{"formula": "trigonal Cd6Zn2Se5Te3", "sg": "P3m1, #156", "xc": "GAM", "E_form [eV atom⁻¹]": -0.45}
{"formula": "Hf2TiTe6", "sg": "C2/m", "xc": "rev-vdW-DF2", "E_form [eV atom⁻¹]": -0.78}